Relaxed structures from a DFT study of S on Si's site next to interstitial Ni in Si (Fd-3m)

They can include metastable forms and reference structures, such as a clean host or a free molecule. Learned potentials proposed many of the starting structures, and made any amorphous part.

A periodic cell (NiSSi255, charge +1, net moment 1 μB), relaxed in HSE06:
257
Lattice="-10.8781 10.8781 10.8781 10.8781 -10.8781 10.8781 10.8781 10.8781 -10.8781" pbc="T T T"
Si 9.518 9.522 -9.516
Si 10.875 8.164 -8.152
Si 9.517 6.802 -6.795
Si 10.878 5.441 -5.437
Si 8.155 8.159 -5.437
Si 5.447 10.877 -5.437
Si 10.875 10.872 -5.442
Si 8.158 13.595 -5.441
Si 9.518 4.081 -4.08
Si 14.971 4.092 -4.082
Si 6.794 6.799 -4.081
Si 12.239 6.798 -4.077
Si 9.517 9.514 -4.077
Si 6.802 12.236 -4.077
Si 16.32 2.724 -2.723
Si 2.721 5.436 -2.717
Si 8.157 5.44 -2.72
Si 13.602 5.44 -2.721
Si 5.434 8.158 -2.719
Si 10.877 8.153 -2.715
Si 2.715 10.857 -2.704
Si 8.159 10.874 -2.718
Si 5.436 13.593 -2.721
Si 2.717 16.319 -2.717
Si 4.077 1.361 -1.362
Si 1.359 4.079 -1.36
Si 6.796 4.079 -1.364
Si 12.241 4.075 -1.361
Si 4.079 6.797 -1.358
Si 9.516 6.791 -1.354
Si 6.795 9.516 -1.361
Si 12.236 9.515 -1.359
Si 4.072 12.246 -1.358
Si 9.518 12.234 -1.361
Si 6.796 14.955 -1.361
Si 1.361 9.518 -1.331
Si 1.368 14.992 -1.32
Si -0.001 0.002 0.001
Si 2.719 2.719 0.001
Si 8.153 2.702 -0.015
Si 13.608 2.725 0.001
Si 0.002 5.443 -0.003
Si 5.441 5.436 0.001
Si 10.88 5.424 0.006
Si 2.726 8.151 0.013
Si 8.158 8.157 0
Si 13.598 8.156 -0.003
Si -0.002 10.882 0.019
Si 5.433 10.874 -0.002
Si 10.877 10.876 -0.001
Si 2.719 13.602 0.012
Si 8.154 13.593 -0.004
Si -0.006 16.338 0.024
Si 2.718 19.035 0
Si 12.246 1.335 1.344
Si 6.789 1.359 1.35
Si 1.359 1.36 1.36
Si 17.676 1.358 1.355
Si 9.505 4.049 1.353
Si 4.079 4.079 1.359
Si 14.962 4.082 1.364
Si 1.358 6.796 1.365
Si 6.804 6.793 1.359
Si 12.236 6.796 1.359
Si -1.362 9.517 1.37
Si 4.083 9.516 1.366
Si 9.516 9.518 1.358
Si 1.362 12.241 1.372
Si 6.794 12.237 1.357
Si -1.361 14.964 1.373
Si 4.083 14.961 1.366
Si 1.361 17.688 1.373
Si 16.312 -2.72 2.719
Si 2.717 -0.002 2.718
Si 8.14 -0.03 2.7
Si 13.673 -0.005 2.668
Si 19.035 0.002 2.718
Si -0.001 2.72 2.717
Si 5.437 2.716 2.72
Si 10.926 2.74 2.729
Si 16.321 2.721 2.719
Si -2.72 5.438 2.72
Si 2.72 5.435 2.722
Si 8.167 5.429 2.721
Si 13.608 5.45 2.718
Si 0 8.157 2.725
Si 5.445 8.154 2.722
Si 10.879 8.16 2.716
Si -2.721 10.879 2.726
Si 2.723 10.877 2.725
Si 8.156 10.878 2.716
Si 0 13.601 2.727
Si 5.441 13.599 2.722
Si -2.723 16.322 2.726
Si 2.72 16.319 2.724
Ni 11.407 0.502 3.658
Si 12.391 -1.548 3.856
Si 9.392 1.451 4.031
Si 4.081 -4.078 4.082
Si 1.359 -1.36 4.081
Si 6.782 -1.357 4.079
Si 17.677 -1.361 4.075
Si -1.361 1.359 4.078
Si 4.074 1.359 4.077
Si 14.969 1.352 4.077
Si -4.079 4.077 4.08
Si 1.358 4.077 4.078
Si 6.787 4.089 4.076
Si 12.245 4.112 4.094
Si -1.362 6.796 4.08
Si 4.076 6.801 4.078
Si 9.519 6.802 4.076
Si -4.081 9.518 4.082
Si 1.36 9.518 4.081
Si 6.8 9.519 4.079
Si -1.359 12.238 4.083
Si 4.082 12.24 4.081
Si 9.516 12.237 4.076
Si -4.078 14.955 4.081
Si 1.362 14.961 4.083
Si 5.46 -5.421 5.436
Si 2.719 -2.72 5.44
Si 8.194 -2.689 5.406
Si 13.604 -2.727 5.449
Si 5.43 0.004 5.442
Si 2.716 2.716 5.437
Si 13.566 2.692 5.423
Si -0.002 5.436 5.437
Si 5.432 5.445 5.442
Si 16.302 5.423 5.437
Si -2.728 8.15 5.437
Si 2.719 8.159 5.44
Si 8.16 8.16 5.437
Si -5.441 10.879 5.439
Si 0.001 10.878 5.439
Si 5.441 10.88 5.438
Si -2.719 13.597 5.44
Si 2.728 13.606 5.439
Si -5.438 16.313 5.437
Si 8.13 2.763 5.489
Si 10.878 5.461 5.45
S 10.705 0.232 5.746
Si 6.83 -4.052 6.799
Si 12.24 -4.086 6.795
Si 4.077 -1.361 6.802
Si 14.956 -1.355 6.794
Si 1.358 1.348 6.79
Si 6.781 1.361 6.811
Si -1.361 4.075 6.796
Si 4.076 4.077 6.794
Si 9.523 4.111 6.819
Si 14.936 4.057 6.803
Si -4.091 6.787 6.796
Si 1.359 6.795 6.794
Si 6.798 6.803 6.795
Si 12.242 6.811 6.808
Si -6.8 9.52 6.799
Si -1.364 9.512 6.792
Si 4.08 9.52 6.796
Si 9.526 9.519 6.791
Si -4.081 12.238 6.797
Si 1.364 12.242 6.795
Si 6.801 12.239 6.797
Si 9.48 -1.357 6.884
Si 12.23 1.436 6.925
Si -0.003 2.703 8.143
Si -0.004 8.153 8.149
Si -2.722 10.873 8.15
Si 8.17 10.88 8.146
Si 10.879 -8.159 8.159
Si 8.165 -5.436 8.155
Si 5.444 -2.715 8.157
Si 10.909 -2.719 8.167
Si 2.716 -0.002 8.16
Si 8.132 0.029 8.201
Si 5.428 2.726 8.17
Si 10.848 2.778 8.232
Si -2.725 5.433 8.152
Si 2.718 5.434 8.151
Si 8.149 5.456 8.173
Si -5.443 8.156 8.154
Si 5.44 8.161 8.153
Si 10.878 8.166 8.164
Si 2.721 10.881 8.153
Si -5.441 13.596 8.157
Si 0.002 13.599 8.154
Si 9.519 -9.518 9.517
Si 6.801 -6.795 9.516
Si 4.083 -4.08 9.516
Si 9.513 -4.071 9.515
Si 6.785 -1.363 9.539
Si 4.073 1.356 9.523
Si 1.361 4.054 9.492
Si 6.795 4.083 9.525
Si -6.797 6.799 9.519
Si -1.362 6.79 9.506
Si 4.082 6.793 9.506
Si 9.519 6.809 9.527
Si -9.518 9.523 9.522
Si -4.082 9.514 9.509
Si 1.361 9.512 9.501
Si 6.816 9.517 9.499
Si -1.359 12.232 9.504
Si 4.083 12.239 9.513
Si 9.509 1.371 9.556
Si -0.005 5.401 10.836
Si 5.462 10.879 10.847
Si 8.158 -8.157 10.875
Si 5.441 -5.438 10.876
Si 8.159 -2.718 10.885
Si 5.429 0.003 10.89
Si 2.716 2.718 10.878
Si 8.145 2.731 10.901
Si -5.44 5.438 10.877
Si 5.435 5.442 10.881
Si 2.714 8.145 10.857
Si -2.723 8.153 10.864
Si 8.156 8.165 10.882
Si -5.445 10.87 10.87
Si -0.001 10.868 10.86
Si 9.517 -6.797 12.234
Si 6.798 -4.081 12.241
Si 4.073 -1.364 12.243
Si 1.358 1.358 12.237
Si -1.36 4.073 12.229
Si 4.079 4.076 12.238
Si 1.363 6.743 12.181
Si -4.077 6.798 12.234
Si 6.798 6.8 12.239
Si -6.801 9.517 12.237
Si -1.353 9.507 12.221
Si 4.111 9.498 12.182
Si 6.792 1.358 12.25
Si -0.002 8.086 13.514
Si 5.441 -2.718 13.599
Si 2.717 0 13.598
Si -0.003 2.717 13.594
Si 5.434 2.72 13.604
Si -2.718 5.436 13.591
Si 2.717 5.435 13.593
Si -5.442 8.152 13.592
Si -1.344 6.791 14.941
Si 4.082 -4.075 14.961
Si 1.36 -1.359 14.955
Si 4.076 1.359 14.96
Si -4.074 4.081 14.956
Si 1.36 4.074 14.952
Si 4.077 6.795 14.955
Si 2.719 -2.715 16.317
Si 0.002 0.001 16.311
Si -2.718 2.72 16.315
Si 2.717 2.718 16.318
Si 0.003 5.434 16.314
Si 1.358 1.359 17.676
Si -1.357 4.078 17.675
Si 4.078 4.078 17.675
Si 2.718 0 19.036

A periodic cell (NiSSi255), relaxed in HSE06:
257
Lattice="-10.8781 10.8781 10.8781 10.8781 -10.8781 10.8781 10.8781 10.8781 -10.8781" pbc="T T T"
Si 10.859 8.381 -8.177
Si 9.556 6.892 -6.872
Si 9.539 12.138 -6.902
Si 6.829 14.915 -6.798
Si 10.853 5.482 -5.484
Si 8.159 8.154 -5.466
Si 8.213 13.525 -5.455
Si 5.439 5.441 -5.436
Si 5.461 16.292 -5.44
Si 4.08 4.076 -4.075
Si 9.518 4.107 -4.099
Si 6.801 6.808 -4.086
Si 12.209 6.796 -4.076
Si 4.077 9.518 -4.076
Si 9.524 9.486 -4.087
Si 6.808 12.221 -4.087
Si 4.083 14.954 -4.078
Si 5.432 2.714 -2.71
Si 10.875 2.74 -2.736
Si 2.718 5.414 -2.698
Si 8.154 5.445 -2.724
Si 13.605 5.45 -2.723
Si 5.439 8.159 -2.72
Si 10.883 8.163 -2.698
Si 2.72 10.88 -2.716
Si 8.176 10.876 -2.726
Si 5.449 13.593 -2.727
Si 2.722 16.32 -2.719
Si 9.522 1.371 -1.371
Si 6.797 4.079 -1.362
Si 12.237 4.089 -1.364
Si 17.669 4.08 -1.367
Si 4.079 6.795 -1.359
Si 9.514 6.796 -1.354
Si 1.362 9.519 -1.355
Si 6.805 9.518 -1.363
Si 4.081 12.243 -1.361
Si 1.361 4.036 -1.329
Si 1.355 14.981 -1.347
Si 5.433 -0.002 0.017
Si 8.162 2.721 -0.005
Si 13.595 2.723 -0.005
Si 19.02 2.71 -0.016
Si 0.002 5.426 0.001
Si 5.428 5.426 0
Si 10.88 5.441 0.002
Si 16.317 5.433 0.006
Si 2.719 8.154 0.001
Si 8.152 8.155 0.004
Si 0.007 10.882 0.007
Si 5.441 10.882 -0.003
Si 10.874 10.878 0.009
Si 2.719 13.61 -0.003
Si 8.153 13.599 0.003
Si -0.002 16.352 0.017
Si 2.692 19.032 0.001
Si 2.703 2.647 0.054
Si 17.639 1.359 1.331
Si 1.256 1.26 1.381
Si 6.806 1.363 1.361
Si 12.237 1.359 1.356
Si 4.072 4.057 1.367
Si 9.521 4.079 1.36
Si 14.954 4.078 1.363
Si 1.359 6.79 1.36
Si 6.79 6.79 1.36
Si 12.238 6.802 1.364
Si -1.344 9.521 1.375
Si 4.078 9.519 1.356
Si 9.51 9.519 1.364
Si 1.361 12.249 1.36
Si 6.787 12.249 1.364
Si 4.059 14.985 1.36
Si 1.286 17.771 1.398
Si 18.987 -0.039 2.639
Si 5.461 -2.715 2.724
Si 10.879 -2.71 2.724
Si 2.807 0.031 2.748
Si 8.167 0 2.716
Si 13.595 -0.002 2.72
Si -0.014 2.717 2.706
Si 10.881 2.719 2.718
Si 16.311 2.714 2.717
Si 5.48 2.75 2.723
Si -2.719 5.426 2.721
Si 2.715 5.426 2.719
Si 13.598 5.439 2.721
Si 8.173 5.451 2.718
Si 0.004 8.153 2.724
Si 5.433 8.155 2.717
Si 10.882 8.168 2.721
Si -2.713 10.882 2.726
Si 2.716 10.882 2.713
Si 8.149 10.884 2.719
Si -0.004 13.612 2.716
Si 5.423 13.618 2.717
Si -2.703 16.352 2.718
Si 2.674 16.36 2.695
Ni 0.649 -0.326 3.369
Si 9.523 -4.077 4.08
Si 14.954 -4.081 4.082
Si 6.816 -1.354 4.088
Si 12.239 -1.359 4.09
Si 17.665 -1.362 4.065
Si 4.149 1.402 4.101
Si 9.525 1.358 4.078
Si 14.954 1.358 4.08
Si 1.359 4.06 4.078
Si 6.825 4.099 4.087
Si 12.239 4.079 4.079
Si -1.359 6.79 4.078
Si 4.073 6.792 4.075
Si 9.526 6.808 4.079
Si -4.075 9.519 4.082
Si 1.354 9.521 4.074
Si 6.79 9.519 4.075
Si -1.36 12.249 4.081
Si 4.068 12.249 4.07
Si 9.515 12.237 4.079
Si -4.067 14.981 4.075
Si 1.352 14.981 4.072
S 2.128 -0.821 4.847
Si 5.436 -5.428 5.447
Si 10.88 -5.439 5.439
Si 8.169 -2.719 5.446
Si 13.596 -2.728 5.449
Si 10.882 0.004 5.447
Si 16.314 -0.007 5.434
Si 2.726 2.718 5.445
Si 8.171 2.719 5.439
Si 13.598 2.719 5.441
Si -0.001 5.426 5.435
Si 5.439 5.44 5.437
Si 10.881 5.44 5.436
Si -2.718 8.154 5.439
Si 2.704 8.153 5.424
Si 8.154 8.16 5.433
Si -5.436 10.88 5.44
Si -0.006 10.882 5.435
Si 5.422 10.882 5.424
Si -2.723 13.61 5.438
Si 2.708 13.611 5.428
Si 0.028 0.031 5.527
Si 5.474 0.003 5.462
Si 2.861 -2.784 5.581
Si 6.812 -4.078 6.807
Si 12.24 -4.095 6.814
Si 9.527 -1.359 6.807
Si 6.825 1.362 6.816
Si 12.238 1.367 6.808
Si -1.353 4.057 6.791
Si 4.082 4.08 6.802
Si 9.524 4.078 6.795
Si -4.079 6.795 6.799
Si 1.355 6.792 6.793
Si 6.793 6.801 6.793
Si 12.24 6.797 6.795
Si -6.796 9.518 6.797
Si -1.364 9.519 6.798
Si 4.052 9.521 6.772
Si 9.513 9.518 6.792
Si -4.081 12.243 6.801
Si 1.351 12.249 6.788
Si 6.781 12.241 6.78
Si 4.073 14.961 6.792
Si 4.18 -1.36 6.9
Si 1.381 1.402 6.868
Si -2.72 5.426 8.147
Si 8.154 5.431 8.145
Si 5.402 8.16 8.121
Si 10.869 8.151 8.149
Si 2.704 10.882 8.142
Si 8.132 10.876 8.131
Si 8.165 -5.446 8.159
Si 5.513 -2.73 8.233
Si 10.884 -2.723 8.165
Si 2.743 0.003 8.193
Si 8.181 0.003 8.177
Si 0.003 2.75 8.2
Si 5.443 2.715 8.163
Si 10.885 2.733 8.168
Si 2.717 5.44 8.159
Si -5.44 8.159 8.159
Si -0.003 8.155 8.153
Si -2.723 10.882 8.16
Si 5.43 13.599 8.15
Si 4.088 -4.078 9.531
Si 9.525 -4.085 9.522
Si 1.369 -1.354 9.536
Si -1.358 1.363 9.526
Si 4.096 1.362 9.545
Si 9.531 1.37 9.529
Si -4.081 4.079 9.517
Si 1.367 4.099 9.545
Si 6.797 4.08 9.517
Si -6.806 6.808 9.521
Si -1.359 6.79 9.51
Si 4.073 6.801 9.513
Si 9.502 6.791 9.501
Si -4.083 9.518 9.525
Si 1.355 9.519 9.51
Si 6.743 9.521 9.463
Si 12.224 9.516 9.507
Si -6.807 12.221 9.528
Si 4.06 12.241 9.501
Si 9.49 12.238 9.481
Si 6.848 -1.351 9.567
Si 8.07 8.136 10.79
Si 10.797 10.839 10.829
Si 2.726 -2.719 10.889
Si 8.188 -2.728 10.907
Si 5.457 0.003 10.9
Si 2.72 2.719 10.891
Si 8.162 2.729 10.882
Si -5.444 5.445 10.874
Si 5.425 5.431 10.874
Si -0.002 5.451 10.892
Si -2.716 8.155 10.872
Si 2.713 8.16 10.873
Si 0 10.884 10.868
Si 5.411 10.876 10.851
Si 9.415 9.46 12.135
Si 9.502 -6.807 12.221
Si 6.802 -4.085 12.245
Si 4.087 -1.359 12.247
Si 1.358 1.358 12.245
Si -1.36 4.079 12.24
Si 4.075 4.078 12.243
Si 9.516 4.098 12.236
Si -4.074 6.796 12.233
Si 1.359 6.808 12.246
Si 6.782 6.791 12.221
Si -6.807 9.486 12.244
Si -1.356 9.519 12.23
Si 4.072 9.518 12.232
Si 6.81 1.37 12.25
Si 5.445 -2.723 13.603
Si 2.727 0.004 13.602
Si -0.002 2.719 13.601
Si 5.449 2.733 13.604
Si -2.717 5.441 13.599
Si 2.716 5.44 13.6
Si 5.43 8.151 13.589
Si -6.795 6.796 14.928
Si 4.094 -4.094 14.96
Si 1.37 -1.359 14.959
Si 4.088 1.367 14.958
Si -4.084 4.089 14.957
Si 1.36 4.079 14.959
Si 2.73 -2.728 16.316
Si 0 -0.002 16.315
Si -2.725 2.723 16.314
Si 2.721 2.719 16.318
Si 1.361 1.358 17.674
Si -1.356 4.078 17.673
Si 2.714 -0.007 19.033
Si -0.003 2.714 19.03

A periodic cell (NiSSi255, charge +2), relaxed in DD-r2SCAN (8.5% exact exchange):
257
Lattice="-10.8755 10.8755 10.8755 10.8755 -10.8755 10.8755 10.8755 10.8755 -10.8755" pbc="T T T"
Si 9.518 9.518 -9.515
Si 10.874 8.158 -8.154
Si 8.161 10.878 -8.158
Si 9.517 6.798 -6.796
Si 14.951 6.798 -6.794
Si 6.804 9.516 -6.801
Si 12.233 9.514 -6.795
Si 5.436 5.438 -5.434
Si 10.876 5.439 -5.437
Si 8.158 8.156 -5.437
Si 13.591 8.155 -5.435
Si 5.46 10.877 -5.431
Si 10.874 10.873 -5.438
Si 9.516 4.081 -4.079
Si 14.962 4.088 -4.079
Si 6.797 6.799 -4.08
Si 12.234 6.794 -4.074
Si 4.1 9.527 -4.07
Si 9.516 9.514 -4.077
Si 6.809 12.239 -4.071
Si 4.067 14.943 -4.068
Si 16.313 2.724 -2.719
Si 2.725 5.428 -2.709
Si 8.157 5.438 -2.72
Si 13.598 5.436 -2.716
Si 5.445 8.152 -2.709
Si 10.875 8.154 -2.716
Si 2.727 10.851 -2.695
Si 8.162 10.873 -2.715
Si 5.439 13.592 -2.718
Si 2.716 16.318 -2.717
Si 4.073 1.363 -1.363
Si 14.952 1.36 -1.361
Si 20.391 1.358 -1.359
Si 1.357 4.075 -1.356
Si 6.791 4.082 -1.367
Si 12.235 4.073 -1.356
Si 4.079 6.796 -1.355
Si 9.513 6.795 -1.356
Si 6.8 9.517 -1.355
Si 12.233 9.515 -1.359
Si 4.079 12.247 -1.351
Si 1.361 9.515 -1.331
Si 1.371 14.97 -1.339
Si -0.001 0.002 0.001
Si 2.718 2.717 0.003
Si 8.145 2.705 -0.02
Si 13.612 2.731 0.01
Si 0.003 5.442 -0.003
Si 5.439 5.435 0.003
Si 10.879 5.433 0.002
Si 2.726 8.148 0.014
Si 8.159 8.156 0.004
Si 0 10.877 0.019
Si 5.435 10.871 0.002
Si 2.719 13.597 0.012
Si 8.152 13.589 -0.003
Si -0.006 16.321 0.01
Si 5.435 16.311 -0.001
Si 2.714 19.03 -0.002
Si 12.222 1.345 1.331
Si 6.777 1.367 1.343
Si 9.489 4.068 1.337
Si 1.357 1.359 1.361
Si 17.675 1.359 1.359
Si 4.075 4.08 1.359
Si 14.964 4.089 1.37
Si 1.358 6.795 1.366
Si 6.799 6.796 1.359
Si 12.233 6.8 1.359
Si -1.361 9.515 1.37
Si 4.08 9.515 1.366
Si 9.516 9.518 1.36
Si 1.362 12.238 1.371
Si 6.794 12.235 1.359
Si -1.361 14.958 1.367
Si 4.081 14.957 1.366
Si 1.36 17.676 1.365
Si 16.311 -2.715 2.72
Si 2.713 -0.003 2.718
Si 8.125 -0.028 2.689
Si 13.662 0.024 2.695
Si -0.001 2.722 2.716
Si 5.431 2.717 2.72
Si 16.33 2.732 2.719
Si 10.909 2.761 2.715
Si -2.715 5.441 2.718
Si 2.718 5.436 2.722
Si 8.16 5.435 2.722
Si 13.606 5.456 2.718
Si 0.002 8.157 2.724
Si 5.441 8.154 2.723
Si 10.877 8.161 2.717
Si -2.72 10.878 2.725
Si 2.721 10.875 2.725
Si 8.154 10.875 2.717
Si -0.001 13.598 2.725
Si 5.437 13.594 2.721
Si -2.722 16.317 2.724
Si 2.717 16.314 2.721
Ni 11.442 0.505 3.621
Si 12.38 -1.524 3.924
Si 9.39 1.46 3.997
Si 6.772 -1.356 4.074
Si -1.358 1.361 4.078
Si 4.069 1.36 4.075
Si 14.989 1.368 4.09
Si -4.069 4.084 4.084
Si 1.357 4.078 4.078
Si 6.791 4.083 4.071
Si 12.244 4.115 4.09
Si -1.359 6.797 4.08
Si 4.078 6.797 4.077
Si 9.516 6.804 4.075
Si -4.079 9.517 4.08
Si 1.36 9.517 4.081
Si 6.797 9.518 4.078
Si -1.361 12.238 4.081
Si 4.08 12.237 4.081
Si 9.513 12.233 4.078
Si 1.36 14.956 4.081
Si 5.45 -5.425 5.434
Si 8.17 -2.706 5.396
Si 5.424 0.003 5.439
Si -2.713 2.72 5.439
Si 2.714 2.717 5.437
Si 13.58 2.708 5.418
Si -0.001 5.437 5.436
Si 5.435 5.44 5.442
Si 16.304 5.429 5.436
Si 10.876 5.462 5.445
Si -2.726 8.15 5.435
Si 2.72 8.157 5.439
Si 8.156 8.16 5.437
Si -0.001 10.877 5.437
Si 5.438 10.877 5.438
Si -2.721 13.597 5.44
Si 2.725 13.601 5.437
Si 8.155 13.592 5.439
Si 13.617 -2.734 5.487
Si 8.138 2.753 5.487
S 10.824 0.113 5.639
Si 6.815 -4.062 6.803
Si 12.233 -4.101 6.802
Si 4.072 -1.36 6.8
Si 1.358 1.355 6.795
Si 6.777 1.36 6.803
Si -1.357 4.078 6.798
Si 4.075 4.076 6.793
Si 9.524 4.108 6.811
Si -4.086 6.79 6.797
Si 1.36 6.795 6.792
Si 6.797 6.801 6.794
Si 12.239 6.811 6.805
Si -6.797 9.52 6.799
Si -1.364 9.512 6.789
Si 4.08 9.517 6.794
Si 9.516 9.517 6.796
Si -4.082 12.236 6.793
Si 1.362 12.239 6.792
Si 6.795 12.234 6.8
Si 9.479 -1.389 6.853
Si 12.259 1.414 6.893
Si -0.007 8.151 8.144
Si -2.725 10.87 8.145
Si 2.72 10.879 8.15
Si 10.876 -8.16 8.159
Si 8.161 -5.437 8.154
Si 5.439 -2.714 8.154
Si 10.908 -2.722 8.166
Si 2.715 0 8.158
Si 8.147 0.031 8.174
Si -0.001 2.713 8.152
Si 5.428 2.726 8.166
Si 10.847 2.751 8.2
Si -2.723 5.434 8.152
Si 2.716 5.434 8.151
Si 8.148 5.451 8.168
Si -5.442 8.154 8.153
Si 5.438 8.159 8.153
Si 10.873 8.164 8.161
Si 8.158 10.877 8.155
Si -5.44 13.592 8.154
Si 0.003 13.596 8.151
Si 6.797 -6.795 9.516
Si 4.08 -4.078 9.516
Si 9.507 -4.073 9.516
Si 6.797 -1.367 9.521
Si -1.357 1.358 9.518
Si 4.074 1.357 9.519
Si 9.513 1.364 9.547
Si -4.079 4.079 9.517
Si 1.362 4.068 9.506
Si 6.795 4.081 9.52
Si -6.796 6.799 9.517
Si -1.362 6.793 9.507
Si 4.083 6.789 9.503
Si 9.517 6.804 9.522
Si -9.517 9.52 9.518
Si -4.082 9.515 9.509
Si 1.358 9.511 9.494
Si 6.801 9.513 9.512
Si -1.366 12.234 9.495
Si 2.706 8.142 10.848
Si -0.01 10.866 10.845
Si 8.157 -8.155 10.873
Si 5.443 -5.433 10.873
Si 2.72 -2.718 10.872
Si 8.159 -2.715 10.882
Si 0 -0.001 10.876
Si 5.438 0.004 10.876
Si 2.716 2.717 10.877
Si 8.146 2.727 10.891
Si -0.011 5.417 10.855
Si 5.434 5.44 10.878
Si -2.729 8.148 10.864
Si 8.156 8.161 10.88
Si -5.449 10.867 10.866
Si 5.443 10.881 10.866
Si 9.514 -6.794 12.231
Si 6.798 -4.078 12.238
Si 4.079 -1.361 12.233
Si 1.359 1.357 12.235
Si 6.794 1.358 12.243
Si -1.362 4.07 12.231
Si 4.081 4.073 12.234
Si -4.081 6.795 12.233
Si 1.37 6.761 12.201
Si 6.797 6.799 12.234
Si -6.804 9.515 12.233
Si -1.361 9.512 12.211
Si 4.084 9.484 12.191
Si -0.023 8.105 13.542
Si 5.441 -2.714 13.594
Si 2.72 0 13.592
Si -0.004 2.713 13.592
Si 5.435 2.719 13.599
Si -2.726 5.429 13.586
Si 2.717 5.428 13.593
Si -5.448 8.15 13.587
Si -1.353 6.773 14.948
Si 4.077 6.794 14.944
Si 4.083 -4.068 14.959
Si 1.361 -1.357 14.953
Si 4.077 1.357 14.954
Si -4.078 4.076 14.956
Si 1.359 4.068 14.95
Si 6.795 4.08 14.954
Si 2.72 -2.712 16.314
Si -0.001 0 16.311
Si 5.436 0 16.312
Si 2.717 2.714 16.314
Si 0.002 5.422 16.313
Si 1.357 1.358 17.672
Si -1.361 4.072 17.675
Si 4.076 4.076 17.67
Si 2.716 0 19.032
